Computed values

## In₃Te₂ in P3̄m1, #164
r2SCAN+rVV10 results
crystallographic density Dx: 6.31 g/cm3
energy relative to the most stable decomposition products: 129 meV atom⁻¹
E_coh per atom: 2.81 eV/atom
DOS(EF): 0.43 per eV per atom

## chalcopyrite MgSnP₂, gap: HSE06, wavelength: 589, thickness: 500
r2SCAN with independent particles and HSE06's gap, at 589 nm results
real part of the refractive index at 589 nm (provided the direct gap exceeds the photon energy): 3.18
birefringence Δn at 589 nm for a photon energy below the direct gap: 0.075

## Li₄V₃OF₁₁ in P1, #1
Boltzmann equation in r2SCAN+U results
remark: without scattering by spins
r2SCAN+U Boltzmann-transport phonon thermal conductivity anisotropy factor (highest/lowest direction) at T = 300 K: 1.33
κ_lat along the lowest-conductivity axis (T = 300 K, BTE, r²SCAN+U): 1.78 W/m-K
average lattice thermal conductivity at 300 K (r2SCAN+U): 2.11 W/m-K

## SrMgGa4 in P6/mmm
r2SCAN meta-GGA results
crystallographic density Dx: 5.09 g/cm3
energy relative to the most stable decomposition products: 58 meV atom⁻¹
E_coh per atom: 2.84 eV/atom
DOS(EF): 0.47 per eV per atom